DFT results

GaN4Sc2Y in Cm, no. 8
functional: SOGGA11
hole effective mass (harmonic mean over directions): 0.566 m_0

C14H10 in P21, no. 4, pressurized to 3 GPa
functional: rVV10
remark: doubtful: the cell isn't fully relaxed
lowest zone-center optical phonon frequency (negative if imaginary): 48.17 cm⁻¹

C6H17AsN2O5 in P-1
functional: PBEsol+D3(BJ)
remark: doubtful: it includes the strain energy of another functional's geometry
formation energy from the elements: -0.52 eV atom⁻¹

AgCuGa2Se4 in Aem2, no. 39
functional: GGA-PBEsol
formation energy from the elements: -0.39 eV atom⁻¹

CsTlLi2Br4 in I-42m
functional: DFT-LDA
remark: doubtful: it includes the strain energy of another functional's geometry
formation energy from the elements: -1.55 eV atom⁻¹

NbCo3NiAg in R3m
functional: HSE
calculated bandgap: 0.00 eV

C6H7NO3 in P21/m, no. 11, pressurized to 6 GPa
functional: r2SCAN+D3(BJ)
remark: without LO-TO splitting
maximum zone-center phonon frequency (no LO-TO splitting): 3318 cm⁻¹

AlAs3In5Sb3 in P3m1, no. 156
functional: MACE-MPA-0 (machine-learned potential)
second-order elastic constant C44: 16.56 GPa
VRH Poisson's ratio: 0.319
estimated Vickers hardness (empirical correlation): 2.895 GPa
speed of sound (longitudinal, polycrystalline): 3.729 km s⁻¹
S-wave velocity of the polycrystalline material: 1.924 km s⁻¹
θ_D from elastic constants: 202.4 K